Computed values

## extra O atom at an interstitial site near the amorphous Al2O3/amorphous InGa3Zn2O8 interface, 2.2 Å into the amorphous InGa3Zn2O8 layer from interface #1, charge-+2 geometry bonded to 1 Al + 1 In + 1 Zn, charge--2 geometry bonded to 2 Al + 1 Ga + 1 Zn
HISS results
remark: one site in one model; a metastable level in HSE06; includes a wider rearrangement of the stack; the defect moves or rebonds away from this site; not converged with the cell's size; the same calculation in HSE06 missed its lab check
E(+1/0) − EV, with EV of amorphous InGa3Zn2O8: 1.58 eV